Calculated properties

Compound  Symmetry  Method  Average volume per atom [Å3/atom]
Ti2TaCo6Al3  Pmm2  MACE-MPA-0 (machine-learned potential)  12.8